Simulation summary

Co on the Al sublattice at the Σ5 (310)[001] symmetric tilt GB of θ-phase CuAl2, one solute per 0.91 nm² of GB, occupying the Al site that is most compressed | r²SCAN (remark: not checked against measurements) | segregation energy from a substitutional site in bulk CuAl2 (negative if bound): -0.83 eV